DFT results

Ga6Al2In4As3Sb9 (Cm) was studied in PBEsol, where its energy of mixing ΔE$_{mix}$ (reference states: Ga$_{2}$Al$_{2}$AsSb$_{3}$ and Ga$_{2}$In$_{2}$AsSb$_{3}$, both in space group R3m) equals -1.959 meV atom⁻¹.